Q: What does r2SCAN+rVV10 on r2SCAN geometries give for one impact of a neutral 25 eV Ne atom on Si(100)-(2×1), with one Br on each dimer atom (incident along the normal, on a line that passes 0.93 Å from Br 2.1 Å above the top and 0.70 Å from Si at the top, slab at 0 K) (remark: not checked against measurements; one trajectory, not a mean)?
A: The lasting energy change (of the relaxed slab and whatever left it, at rest, over the untouched slab and the free projectile) is 5.26 eV.